Crystal  System  Functional  Remark  Segregation energy for the energetically preferred site, interstitial solute in bulk MoSi₂ as reference (negative = stable segregation) [eV]
C11b MoSi₂ (112)[11̄0] symmetric tilt grain boundary containing interstitial B  one segregated atom for every 0.82 nm² of boundary  DFT-PBEsol  not checked against measurements  -1.48